Computed values

KNO3 (space group R3m), +1% biaxial strain in the (10-10) plane, other dimensions held
functional: r2SCAN+D3(BJ)
electron effective mass: 2.91 electron masses

Cd1 Se4 Te1 Zn4 (space group Cm)
functional: r2SCAN+D3(BJ)-ATM
electron effective mass: 0.11 electron masses

half-Heusler ZrPtPb
functional: LDA
electron effective mass: 0.81 electron masses

Bi1 Mg3 N1 (space group Pm3̄m)
functional: LDA
electron effective mass: 0.20 electron masses

Cs1 Rb1 S4 Sr1 Th1 (space group P2/m)
functional: r2SCAN+SOC
electron effective mass: 0.68 electron masses

Ca3NbN3 (space group Cmcm)
functional: GGA-PBEsol
electron effective mass: 0.73 electron masses

CdZn3S2Se2 (space group Amm2)
functional: HSE06
electron effective mass: 0.16 electron masses

NbPtGa (space group F-43m)
functional: r²SCAN
electron effective mass: 0.15 electron masses

strontium zirconium lead oxide (Sr₄Zr₃PbO₁₂) (space group P1̄)
functional: mBEEF
electron effective mass: 0.47 electron masses

KLiO (space group F-43m)
functional: rSCAN
electron effective mass: 0.47 electron masses

barium strontium vanadium oxide (BaSrV₂O₇) (space group C2)
functional: rev-vdW-DF2
remark: doubtful
electron effective mass: 3.08 electron masses

sodium thallium cadmium selenide (NaTlCdSe₂) (space group C2/m)
functional: r²SCAN
electron effective mass: 0.23 electron masses

HgPb2Cl4 (space group C2/m)
functional: r²SCAN
electron effective mass: 0.35 electron masses

K1 La2 O2 S4 Ta1 (space group P1̄)
functional: r²SCAN
electron effective mass: 0.77 electron masses

Hf1 N1 O2 Y1 (space group I2₁2₁2₁)
functional: mBEEF
electron effective mass: 0.59 electron masses

Bi1 Ge1 Se3 (space group P3̄1m)
functional: SCAN+rVV10
electron effective mass: 0.12 electron masses

Br1 Ca2 Cl1 O2 (space group C2/m)
functional: rVV10
remark: doubtful
electron effective mass: 1.34 electron masses

Hf2 N2 Se1 (space group P6₃/mmc)
functional: LDA
electron effective mass: 0.42 electron masses

barium hafnium zirconium oxide (Ba₃Hf₂ZrO₉) (space group Cmmm)
functional: GGA-PBEsol
electron effective mass: 0.48 electron masses

potassium magnesium iodide (K₂MgI₄) (space group I4/mmm)
functional: BLYP
electron effective mass: 0.44 electron masses

Rb2K3NaF6 (space group C2)
functional: r2SCAN+D3(BJ)
electron effective mass: 0.55 electron masses

rubidium barium tin telluride (Rb₂BaSn₂Te₄) (space group C2/m)
functional: LDA
electron effective mass: 0.23 electron masses

KBaI3 (space group Cmcm)
functional: LDA
electron effective mass: 0.74 electron masses

Bi1 F1 Te1 (space group P3m1)
functional: LDA
remark: doubtful
electron effective mass: 0.22 electron masses

Ge1 N4 Si1 Zn2 (space group Pc)
functional: vdW-DF3-opt1
electron effective mass: 0.26 electron masses

S3 Se3 Sn4 Zn2 (space group P3m1)
functional: HISS
electron effective mass: 0.92 electron masses

rubidium cadmium indium iodide (RbCdInI₆) (space group P312)
functional: GGA-PBEsol
electron effective mass: 0.53 electron masses

cesium sodium lithium selenide (Cs₂NaLiSe₂) (space group P4̄m2)
functional: r²SCAN
electron effective mass: 0.28 electron masses

NiNb₂O₆ (nickel niobate) (space group C2/m)
functional: HSE06
electron effective mass: 1.72 electron masses

Sc2As2STe5 (space group R3m)
functional: r²SCAN
remark: doubtful
electron effective mass: 0.34 electron masses

Sc2In2AlN5 (space group R-3m)
functional: SOGGA
electron effective mass: 0.43 electron masses

B1 N4 P1 Si1 (space group R3)
functional: GGA-PBEsol
electron effective mass: 1.53 electron masses